Simulation summary

Crystal	Space group	Theory	Result
SiZrO4	Cmmm, orthorhombic	DFT (PBEsol)	min. optical phonon freq. at Γ (imag. as negative) 118.0 cm⁻¹
NbWSSe3	P3m1, trigonal	DFT-LDA	average DOS within approximately ±0.2 eV of the Fermi level 0.497 states/eV per atom